Calculated properties

crystal, symmetry, system, functional, remark, result, expt.
cubic Sc₂OsIr intermetallic, #225, (110) surface plane, r2SCAN, -, workfunction 4.21 eV, -
orthorhombic GeS, #29, -, rev-vdW-DF2, -, ρ_calc 4.09 g cm⁻³; ΔE vs. competing phases 33 meV per atom, GeS (amorphous): density 3.31 g/cm³
"GaAs incorporating 35% AlAs and 10^16.4 zinc atoms per cm³, grown at 675 °C with anion share 0.6 under a hydrogen pressure of 10^−1 bar and subsequently heat-treated at 400 °C", -, -, our DFT code (r2SCAN), "in holes, at the solubility limit", base-10 logarithm of the doping limit per cm³ 20.22, -
Σ5(310) grain boundary in nickel with segregated hafnium, -, -, VASP (PBEsol), -, interface separation work (W_sep) 5.09 J/m2; grain boundary segregation energy -1.79 eV per solute; embrittling energy -1.05 eV per solute; segregation energy of the most weakly bound solute -1.79 eV, -
cubic BrMoSe, #216, -, r2SCAN+rVV10, -, volume per atom 21.9 Å³ per atom, -
tetragonal nickel copper hydride NiCuH(110), #123, non-spin-polarized, r2SCAN+rVV10, -, specific surface energy 1.98 J/m2, -
tetragonal dysprosium cobalt boride DyCo₄B₄, #137, -, r2SCAN, 4f levels left out, calculated bandgap energy 0.00 eV, -
rhombohedral As₂BaO₆Sn, #166, "neutral V_O, O-rich", r2SCAN, -, defect formation enthalpy ΔHf 3.74 eV, -
MoAl6, Cmcm, -, r2SCAN, -, total magnetic moment per atom 0.00 μB per atom, -
Ba4Al2Zr2O11, P63/mmc, -, r2SCAN, -, volume per atom 14.6 Å³ per atom, -
orthorhombic thorium nickel carbide ThNiC₂(111), #38, -, RPBE, -, RPBE adsorption energy of N -1.69 eV, -
cubic LaPdCu₄ intermetallic, #216, -, r2SCAN, -, ρ_calc 9.00 g cm⁻³; ΔE vs. competing phases 56 meV per atom; cohesive energy (E_coh) 4.20 eV atom⁻¹; N(EF) 0.64 per eV per atom, -